- ZrSi2-type hafnium disilicide: DFT (PBEsol) electronic DOS in a window of about ±0.2 eV centered on the Fermi energy 0.233 states/eV per atom
- Ti2GeN [#166]: MS-PBEl formation energy -1.1 eV/atom